Simulation summary

When a neutral N self-interstitial in CrN6Ti4V [C2/m, No. 12] (24-atom cell, from the pure elements) is calculated with PET-OMat-S (machine-learned potential), the formation energy is 3.30 eV. We ran HISS on Al5As6In [P31m, No. 157] and found that its hole mass (harmonic mean over directions) is 0.298 m_e and its energy of mixing from InAs and AlAs in the P63mc structure is 2.676 meV/atom. When a neutral Pt-on-Si antisite in YPtSi [Pnma] (24-atom cell) is calculated with DFT (r2SCAN), the density of states within about 0.4 eV of the Fermi level is 0.440 states/eV per atom. When the (0001) surface of Au6GeBi2 [P-3m1] (5.8 Å film) is calculated with DFT (r2SCAN), the work function is 4.79 eV. We ran DFT (r2SCAN) on AgLa2Mg4Pt(010) [Amm2, No. 38] (11.0 Å film) and found that its density of states within about 0.2 eV of the Fermi level is 0.666 states/eV per atom. When Br5Ca4P(010) [C2/m, No. 12] (8.3 Å film) is calculated with r²SCAN+SOC, the electron affinity is 2.14 eV. When MgPb3S2Se2 [R3m, No. 160] is calculated with PET-MAD-S 1.6 (machine-learned potential), the shear modulus (Hill average) is 26.71 GPa, the Young's modulus (Hill average) is 69.10 GPa, the elastic constant C11 is 83.47 GPa, the elastic constant C12 is 37.36 GPa, the elastic constant C13 is 43.14 GPa and the elastic constant C33 is 88.18 GPa. We ran HISS on LaRhGa4Si2 [P4/mmm] and found that its bulk modulus is 107 GPa. When delafossite PdCoO2 [R-3m] is calculated with PBEsol+DMFT, the largest lasting moment of a d shell in the paramagnet is 0.093 μB and the largest instantaneous moment of a d shell is 1.031 μB. We ran SevenNet-0+D3(BJ) (machine-learned potential) on the (110) surface of Cd2OSe [I-42d] (7.9 Å film) and found that its surface energy is 0.57 J/m2. We ran DFT (LDA) on the (11-20) surface of K2CuCoH6 [P-3m1] (5.6 Å film) (remark: doubtful: it includes the strain energy of another functional's geometry) and found that its surface energy is 0.43 J/m2. We ran DFT-PBEsol on a neutral O interstitial in ceria (CeO2) [Fm-3m] (48-atom cell) and found that its largest shift of a host atom is 0.184 Å. When Pb5Se7Sn2 [C2/m, No. 12] is calculated with DFT (LDA), the calculated gap between filled and empty levels is 0.036 eV. When BiO3Sc(100) [Pnma, No. 62] (5.8 Å film) is calculated with hybrid DFT (HSE06), the electron affinity is 2.51 eV. When LaSn6V6(10-11) [P6/mmm, No. 191] (8.4 Å film) is calculated with DFT (r2SCAN), the surface energy is 1.39 J/m2. We ran DFT-PBEsol on GaNiV(11-20) [P-6m2, No. 187] (10.1 Å film) and found that its density of states within about 0.2 eV of the Fermi level is 1.171 states/eV per atom. When Au4PtY5 [P4/mmm, No. 123] is calculated with DFT (r2SCAN), the volume is 22.7 Å³/atom. We ran HSEsol on a Ti-on-Hf substitution in CoHf2Ni [P4/mmm, No. 123] (1 in 16) (remark: doubtful: the cells may differ in a second way, such as a distortion that only some of them made, so their differences needn't come from the stated change) and found that its density of states within about 0.4 eV of the Fermi level is 0.592 states/eV per atom. When the (110) surface of KLiO [Cmce] (12.8 Å film) is calculated with r²SCAN+D4, the ionization potential is 2.91 eV. We ran DFT (r2SCAN) on AuPt2Sr6(11-20) [P-31m, No. 162] (14.8 Å film) and found that its work function is 2.58 eV. When PtSn6Sr2 [P-3m1, No. 164] is calculated with r²SCAN+SOC (remark: doubtful: it includes the strain energy of another functional's geometry), the formation energy is -0.50 eV/atom. When HfMnO4(010) [P2/c, No. 13] (15.4 Å film) is calculated with DFT-PBEsol (remark: not the ground state), the calculated band gap is 0.61 eV. We ran r²SCAN+rVV10 on BeSe4Zn3(11-20) [R3m, No. 160] (5.8 Å film) and found that its calculated smallest direct gap is 2.663 eV. We ran hybrid DFT (HSE06) on a neutral Co vacancy in AgBa2CoN [P4/mmm, No. 123] (30-atom cell) (remark: doubtful) and found that its net spin moment of the cell is 4.286 μB and its largest spin moment on one atom is 1.715 μB.